When Ga3As2Bi [I-4m2] is calculated with r²SCAN (remark: doubtful: it includes the strain energy of another functional's geometry), the energy of formation is -0.25 eV/atom.
We ran HSE06@PBE on the (11-20) surface plane of ordered Ga0.5Al0.5N [P3m1, no. 156] (6.3 Å thick film) and found that its electron affinity is 3.20 eV.
We ran PBE+D3(BJ) on an atomically thin sheet of Bi5SbTe9 [Cm, no. 8] (number of layers: 1) and found that its electron affinity is 4.29 eV.
When the (010) surface plane of Ti2N2O [Cmc21, no. 36] (9.0 Å thick film) is calculated with MACE-MPA-0+D3(BJ) (machine-learned potential), the surface energy is 1.48 J/m2.